{"compound": "PbSe₂", "space_group": "I4/mcm", "system": "As-for-Se substitution (As_Se), site fraction 1/16", "method": "HSE06", "remark": "doubtful", "substitution energy E_sub [eV]": 1.02}
{"compound": "AlCuPt₂", "space_group": "P4/mmm", "system": "In-for-Pt substitution (In_Pt), site fraction 1/16", "method": "LDA", "DOS within ~0.4 eV of E_F [states/eV per atom]": 0.243}
{"compound": "Ga₂BAs₂Sb", "space_group": "Cm", "system": "C-for-B substitution (C_B), site fraction 1/5", "method": "MACE-MPA-0 (machine-learned potential)", "substitution energy E_sub [eV]": 2.05}
{"compound": "Y3Rh2NiIn3", "space_group": "P-62m", "system": "(10-10) surface, 12.8 Å film", "method": "HISS", "DOS within ~0.2 eV of E_F [states/eV per atom]": 0.519}
{"compound": "Ga₂CuTa", "space_group": "P4/mmm", "system": "Hf-for-Ta substitution (Hf_Ta), site fraction 1/8", "method": "r2SCAN+SOC", "DOS within ~0.4 eV of E_F [states/eV per atom]": 0.214}
{"compound": "SrRhGe3", "space_group": "I4mm", "system": "(100) surface, 6.6 Å film", "method": "LDA", "DOS within ~0.2 eV of E_F [states/eV per atom]": 0.518}
{"compound": "SnGe₄C", "space_group": "Cm", "system": "In-for-Ge substitution (In_Ge) (next to 1 C), doped with 6.25% indium", "method": "rev-vdW-DF2", "DOS within ~0.4 eV of E_F [states/eV per atom]": 0.159}
{"compound": "Al₁₂RhRu", "space_group": "Amm2", "system": "neutral interstitial B atom (Bᵢ), supercell size: 28 atoms", "method": "r2SCAN", "DOS within ~0.4 eV of E_F [states/eV per atom]": 0.297}
{"compound": "Pd₂WNbSi₂ (010) surface", "space_group": "P2₁/m", "system": "film thickness 3.7 Å", "method": "vdW-DF-cx", "electron work function [eV]": 4.63}
{"compound": "Ni₃Si₄", "space_group": "C2/m", "method": "HSE06", "remark": "doubtful: it includes the strain energy of another functional's geometry", "heat of formation [eV per atom]": -0.40}
{"compound": "GaCr₃Mn₂S₈", "space_group": "R-3m", "method": "PBEsol", "maximum atom-resolved spin moment [μB]": 3.876}
{"compound": "YScPd2Ga2", "space_group": "P-3m1", "method": "HSE06", "computed band gap [eV]": 0.00}